DFT results

[scalar-relativistic Hartree-Fock] single gas-phase pair of neutral S and Cl atoms, lowest state identified, atoms colliding head-on, vs. initial relative kinetic energy (remark: not checked against measurements): minimum internuclear distance at a collision energy of 1000 eV = 0.435 Å, minimum internuclear distance at a collision energy of 3000 eV = 0.2707 Å
[scalar-relativistic LDA] single gas-phase pair of neutral Os and Pt atoms, lowest state identified, atoms colliding head-on, vs. initial relative kinetic energy (remark: not checked against measurements; lacks spin-orbit coupling, which matters here): minimum internuclear distance at a collision energy of 1 eV = 1.766 Å, minimum internuclear distance at a collision energy of 3 eV = 1.716 Å, minimum internuclear distance at a collision energy of 10 eV = 1.601 Å, minimum internuclear distance at a collision energy of 30 eV = 1.440 Å, minimum internuclear distance at a collision energy of 100 eV = 1.221 Å, minimum internuclear distance at a collision energy of 300 eV = 1.004 Å
[scalar-relativistic Hartree-Fock] single gas-phase pair of neutral In and Ba atoms, lowest state identified, atoms colliding head-on, vs. initial relative kinetic energy (remark: not checked against measurements): minimum internuclear distance at a collision energy of 1 eV = 2.626 Å, minimum internuclear distance at a collision energy of 3 eV = 2.365 Å, minimum internuclear distance at a collision energy of 10 eV = 1.999 Å, minimum internuclear distance at a collision energy of 30 eV = 1.647 Å, minimum internuclear distance at a collision energy of 100 eV = 1.287 Å, minimum internuclear distance at a collision energy of 300 eV = 1.011 Å
[scalar-relativistic PBE0] an isolated pair of neutral Li and Cr atoms, lowest electronic state found, head-on collision, by centre-of-mass energy (remark: not checked against measurements): minimum internuclear distance at a collision energy of 1 eV = 1.757 Å, minimum internuclear distance at a collision energy of 3 eV = 1.500 Å, minimum internuclear distance at a collision energy of 10 eV = 1.155 Å, minimum internuclear distance at a collision energy of 30 eV = 0.875 Å, minimum internuclear distance at a collision energy of 100 eV = 0.620 Å, minimum internuclear distance at a collision energy of 300 eV = 0.4179 Å
[scalar-relativistic MP2] single gas-phase pair of neutral Mn and Ru atoms, lowest state identified, atoms colliding head-on, vs. initial relative kinetic energy (remark: not checked against measurements; far from CCSD(T), as second order isn't enough): minimum internuclear distance at a collision energy of 30 eV = 1.200 Å
[scalar-relativistic CCSD(T)] single gas-phase pair of neutral W and Hg atoms, lowest state identified, atoms colliding head-on, vs. initial relative kinetic energy (remark: not checked against measurements; lacks spin-orbit coupling, which matters here; less sure, as one determinant describes the pair poorly): minimum internuclear distance at a collision energy of 10 eV = 1.839 Å
[scalar-relativistic LDA] isolated neutral La–La diatomic system, lowest state identified, atoms colliding head-on, vs. initial relative kinetic energy (remark: not checked against measurements): minimum internuclear distance at a collision energy of 1000 eV = 0.744 Å, minimum internuclear distance at a collision energy of 3000 eV = 0.537 Å
[scalar-relativistic CCSD(T)] single gas-phase pair of neutral Tc and Pt atoms, lowest state identified, atoms colliding head-on, vs. initial relative kinetic energy (remark: not checked against measurements; lacks spin-orbit coupling, which matters here): minimum internuclear distance at a collision energy of 3 eV = 1.768 Å, minimum internuclear distance at a collision energy of 10 eV = 1.614 Å, minimum internuclear distance at a collision energy of 30 eV = 1.420 Å
[scalar-relativistic PBE0] single gas-phase pair of neutral Li and W atoms, lowest state identified, atoms colliding head-on, vs. initial relative kinetic energy (remark: not checked against measurements): minimum internuclear distance at a collision energy of 300 eV = 0.533 Å, minimum internuclear distance at a collision energy of 1000 eV = 0.3486 Å, minimum internuclear distance at a collision energy of 3000 eV = 0.219 Å
[scalar-relativistic CCSD(T)] single gas-phase pair of neutral Zn and Pd atoms, lowest state identified, atoms colliding head-on, vs. initial relative kinetic energy (remark: not checked against measurements): minimum internuclear distance at a collision energy of 1 eV = 1.852 Å, minimum internuclear distance at a collision energy of 3 eV = 1.741 Å, minimum internuclear distance at a collision energy of 10 eV = 1.555 Å, minimum internuclear distance at a collision energy of 30 eV = 1.342 Å, minimum internuclear distance at a collision energy of 100 eV = 1.084 Å, minimum internuclear distance at a collision energy of 300 eV = 0.843 Å
[scalar-relativistic r2SCAN] single gas-phase pair of neutral O and Au atoms, lowest state identified, atoms colliding head-on, vs. initial relative kinetic energy (remark: not checked against measurements): minimum internuclear distance at a collision energy of 1 eV = 1.474 Å, minimum internuclear distance at a collision energy of 3 eV = 1.414 Å, minimum internuclear distance at a collision energy of 10 eV = 1.291 Å, minimum internuclear distance at a collision energy of 30 eV = 1.125 Å, minimum internuclear distance at a collision energy of 100 eV = 0.903 Å, minimum internuclear distance at a collision energy of 300 eV = 0.697 Å
[scalar-relativistic Hartree-Fock] single gas-phase pair of neutral Na and In atoms, lowest state identified, atoms colliding head-on, vs. initial relative kinetic energy (remark: not checked against measurements): minimum internuclear distance at a collision energy of 1 eV = 2.316 Å, minimum internuclear distance at a collision energy of 3 eV = 1.994 Å, minimum internuclear distance at a collision energy of 10 eV = 1.581 Å, minimum internuclear distance at a collision energy of 30 eV = 1.276 Å, minimum internuclear distance at a collision energy of 100 eV = 0.998 Å, minimum internuclear distance at a collision energy of 300 eV = 0.744 Å
[scalar-relativistic MP2] single gas-phase pair of neutral Ti and Sn atoms, lowest state identified, atoms colliding head-on, vs. initial relative kinetic energy (remark: not checked against measurements): minimum internuclear distance at a collision energy of 1000 eV = 0.607 Å, minimum internuclear distance at a collision energy of 3000 eV = 0.4205 Å
[scalar-relativistic Hartree-Fock] single gas-phase pair of neutral Mg and Ar atoms, lowest state identified, atoms colliding head-on, vs. initial relative kinetic energy (remark: not checked against measurements): minimum internuclear distance at a collision energy of 1000 eV = 0.4103 Å, minimum internuclear distance at a collision energy of 3000 eV = 0.247 Å
[scalar-relativistic LDA] single gas-phase pair of neutral Rh and Ir atoms, lowest state identified, atoms colliding head-on, vs. initial relative kinetic energy (remark: not checked against measurements; lacks spin-orbit coupling, which matters here): minimum internuclear distance at a collision energy of 1 eV = 1.690 Å, minimum internuclear distance at a collision energy of 3 eV = 1.649 Å, minimum internuclear distance at a collision energy of 10 eV = 1.545 Å, minimum internuclear distance at a collision energy of 30 eV = 1.387 Å, minimum internuclear distance at a collision energy of 100 eV = 1.170 Å
[scalar-relativistic PBE0] an isolated pair of neutral H and Ir atoms, lowest electronic state found, head-on collision, by centre-of-mass energy (remark: not checked against measurements; lacks spin-orbit coupling, which matters here): minimum internuclear distance at a collision energy of 1 eV = 1.105 Å, minimum internuclear distance at a collision energy of 3 eV = 1.045 Å, minimum internuclear distance at a collision energy of 10 eV = 0.915 Å, minimum internuclear distance at a collision energy of 30 eV = 0.746 Å, minimum internuclear distance at a collision energy of 100 eV = 0.544 Å
[scalar-relativistic MP2] an isolated pair of neutral Al and As atoms, lowest electronic state found, head-on collision, by centre-of-mass energy (remark: not checked against measurements): minimum internuclear distance at a collision energy of 1 eV = 1.743 Å, minimum internuclear distance at a collision energy of 3 eV = 1.644 Å, minimum internuclear distance at a collision energy of 10 eV = 1.452 Å, minimum internuclear distance at a collision energy of 30 eV = 1.203 Å, minimum internuclear distance at a collision energy of 100 eV = 0.912 Å, minimum internuclear distance at a collision energy of 300 eV = 0.692 Å
[scalar-relativistic CCSD(T)] single gas-phase pair of neutral Te and Tl atoms, lowest state identified, atoms colliding head-on, vs. initial relative kinetic energy (remark: not checked against measurements; lacks spin-orbit coupling, which matters here): minimum internuclear distance at a collision energy of 1 eV = 2.093 Å, minimum internuclear distance at a collision energy of 3 eV = 1.996 Å, minimum internuclear distance at a collision energy of 10 eV = 1.807 Å, minimum internuclear distance at a collision energy of 30 eV = 1.574 Å, minimum internuclear distance at a collision energy of 100 eV = 1.294 Å
[scalar-relativistic CCSD(T)] single gas-phase pair of neutral Be and Rh atoms, lowest state identified, atoms colliding head-on, vs. initial relative kinetic energy (remark: not checked against measurements): minimum internuclear distance at a collision energy of 1000 eV = 0.356 Å, minimum internuclear distance at a collision energy of 3000 eV = 0.2182 Å
[scalar-relativistic MP2] single gas-phase pair of neutral Y and Hg atoms, lowest state identified, atoms colliding head-on, vs. initial relative kinetic energy (remark: not checked against measurements; less sure, as one determinant describes the pair poorly): minimum internuclear distance at a collision energy of 1 eV = 2.445 Å, minimum internuclear distance at a collision energy of 3 eV = 2.178 Å
[scalar-relativistic CCSD(T)] single gas-phase pair of neutral Al and Nb atoms, lowest state identified, atoms colliding head-on, vs. initial relative kinetic energy (remark: not checked against measurements; less sure, as one determinant describes the pair poorly): minimum internuclear distance at a collision energy of 1 eV = 1.917 Å, minimum internuclear distance at a collision energy of 3 eV = 1.768 Å, minimum internuclear distance at a collision energy of 10 eV = 1.542 Å, minimum internuclear distance at a collision energy of 300 eV = 0.740 Å, minimum internuclear distance at a collision energy of 1000 eV = 0.510 Å
[scalar-relativistic r2SCAN] single gas-phase pair of neutral Zn and Se atoms, lowest state identified, atoms colliding head-on, vs. initial relative kinetic energy (remark: not checked against measurements): minimum internuclear distance at a collision energy of 1000 eV = 0.581 Å, minimum internuclear distance at a collision energy of 3000 eV = 0.4045 Å
[scalar-relativistic LDA] single gas-phase pair of neutral P and Rb atoms, lowest state identified, atoms colliding head-on, vs. initial relative kinetic energy (remark: not checked against measurements): minimum internuclear distance at a collision energy of 1000 eV = 0.519 Å, minimum internuclear distance at a collision energy of 3000 eV = 0.3422 Å
[scalar-relativistic CCSD(T)] an isolated pair of neutral P and Bi atoms, lowest electronic state found, head-on collision, by centre-of-mass energy (remark: not checked against measurements): minimum internuclear distance at a collision energy of 300 eV = 0.853 Å, minimum internuclear distance at a collision energy of 1000 eV = 0.609 Å
[scalar-relativistic MP2] an isolated pair of neutral F and Ba atoms, lowest electronic state found, head-on collision, by centre-of-mass energy (remark: not checked against measurements): minimum internuclear distance at a collision energy of 1 eV = 1.526 Å, minimum internuclear distance at a collision energy of 3 eV = 1.473 Å, minimum internuclear distance at a collision energy of 10 eV = 1.346 Å, minimum internuclear distance at a collision energy of 30 eV = 1.166 Å, minimum internuclear distance at a collision energy of 100 eV = 0.943 Å, minimum internuclear distance at a collision energy of 300 eV = 0.728 Å
[scalar-relativistic LDA] single gas-phase pair of neutral Nb and Os atoms, lowest state identified, atoms colliding head-on, vs. initial relative kinetic energy (remark: not checked against measurements; lacks spin-orbit coupling, which matters here): minimum internuclear distance at a collision energy of 1 eV = 1.578 Å, minimum internuclear distance at a collision energy of 3 eV = 1.549 Å, minimum internuclear distance at a collision energy of 10 eV = 1.473 Å, minimum internuclear distance at a collision energy of 30 eV = 1.345 Å, minimum internuclear distance at a collision energy of 100 eV = 1.146 Å
[scalar-relativistic ωB97M-V] single gas-phase pair of neutral Al and Ru atoms, lowest state identified, atoms colliding head-on, vs. initial relative kinetic energy (remark: not checked against measurements): minimum internuclear distance at a collision energy of 1000 eV = 0.515 Å, minimum internuclear distance at a collision energy of 3000 eV = 0.3449 Å
[scalar-relativistic ωB97M-V] single gas-phase pair of neutral He and Co atoms, lowest state identified, atoms colliding head-on, vs. initial relative kinetic energy (remark: not checked against measurements): minimum internuclear distance at a collision energy of 1 eV = 1.685 Å, minimum internuclear distance at a collision energy of 3 eV = 1.231 Å, minimum internuclear distance at a collision energy of 10 eV = 0.970 Å, minimum internuclear distance at a collision energy of 30 eV = 0.756 Å, minimum internuclear distance at a collision energy of 100 eV = 0.530 Å, minimum internuclear distance at a collision energy of 300 eV = 0.3624 Å
[scalar-relativistic LDA] single gas-phase pair of neutral Fe and Pt atoms, lowest state identified, atoms colliding head-on, vs. initial relative kinetic energy (remark: not checked against measurements): minimum internuclear distance at a collision energy of 300 eV = 0.857 Å, minimum internuclear distance at a collision energy of 1000 eV = 0.647 Å, minimum internuclear distance at a collision energy of 3000 eV = 0.4709 Å
[scalar-relativistic Hartree-Fock] single gas-phase pair of neutral Zn and I atoms, lowest state identified, atoms colliding head-on, vs. initial relative kinetic energy (remark: not checked against measurements): minimum internuclear distance at a collision energy of 1000 eV = 0.646 Å, minimum internuclear distance at a collision energy of 3000 eV = 0.4607 Å
[scalar-relativistic MP2] an isolated pair of neutral Ni and W atoms, lowest electronic state found, head-on collision, by centre-of-mass energy (remark: not checked against measurements; lacks spin-orbit coupling, which matters here; less sure, as one determinant describes the pair poorly; far from CCSD(T), as second order isn't enough): minimum internuclear distance at a collision energy of 1 eV = 1.643 Å, minimum internuclear distance at a collision energy of 3 eV = 1.591 Å, minimum internuclear distance at a collision energy of 30 eV = 1.267 Å
[scalar-relativistic PBE0] single gas-phase pair of neutral Zn and Ir atoms, lowest state identified, atoms colliding head-on, vs. initial relative kinetic energy (remark: not checked against measurements; lacks spin-orbit coupling, which matters here): minimum internuclear distance at a collision energy of 1 eV = 1.916 Å, minimum internuclear distance at a collision energy of 3 eV = 1.798 Å, minimum internuclear distance at a collision energy of 10 eV = 1.603 Å, minimum internuclear distance at a collision energy of 30 eV = 1.374 Å, minimum internuclear distance at a collision energy of 100 eV = 1.110 Å